Re4AsS8Br2 (P-1)
functional: r2SCAN+rVV10
computed direct band gap: 1.43 eV

MoCsF4 (P21/c)
functional: DFT-r2SCAN
maximum atomic magnetic moment μ_max: 1.22 μ_B
saturation magnetisation μ_0M_s: 0.00 T
E(lowest non-FM order) − E(FM): -109 meV per magnetic atom

Tl3PO4 (10-10) surface (P63)
functional: DFT-r2SCAN
E_vac − E_VBM: 5.28 eV

KSrLaTe7 (Cmcm)
functional: r2SCAN, for the best-conducting or the mean polarisation
remark: above a zero of ε1 at 3.52 eV that is too damped to count
ħω_p of the lowest plasmon (most conductive polarisation or polarisation average): 13.25 eV

IrTaSi (F-43m)
functional: DFT-HSE06
computed Eg: 1.45 eV

WTaTi2C4 (R-3m)
functional: DFT-r2SCAN
incompressibility: 310 GPa

Ag3PS4 (Pmn21)
functional: r2SCAN+rVV10
shear elastic modulus: 14 GPa
modulus of elasticity: 40 GPa

Ba3BN3 (P212121), temperature: 300
functional: Boltzmann equation in PET-MAD, on a structure that the potential relaxed and DFT didn't
MLIP-BTE average phonon linewidth normalized by frequency at 300 K: 13.40 %

Sn6CaBa (0 0 1) surface (P4/mmm)
functional: DFT (LDA)
E_surf: 0.58 J m-2

Mn3Cu10S8 (Cc)
functional: DFT-r2SCAN
V/N: 16.5 Å³/atom

Zn2GaAl2 (I4/mmm), spin-orbit: if heavy
functional: isotropic Eliashberg theory in r2SCAN
superconducting critical temperature Tc from the isotropic Eliashberg equations: 2.3 K

Ge3Se2I2 (R-3m)
functional: r2SCAN+rVV10
computed Eg: 0.78 eV